TlAsTe2 (R3m), neutral V_Te (site 2 of 2), 28-atom cell, from the pure elements
functional: rev-vdW-DF2
remark: doubtful: it includes the strain energy of another functional's geometry
ΔEf: 1.89 eV

Ta3Nb2Fe(010) surface (Cmmm), 13.5 Å film
functional: HSE06 hybrid DFT
theoretical band gap: 0.00 eV

CsRbV2N4 (F-43m)
functional: DFT (PBEsol)
bulk modulus B0: 112 GPa

PdSO4 (C2/c), As_O (site 2 of 2), 1 in 32
functional: r2SCAN meta-GGA
net μ_spin per cell: 1 μB
maximum local spin moment: 0.359 μB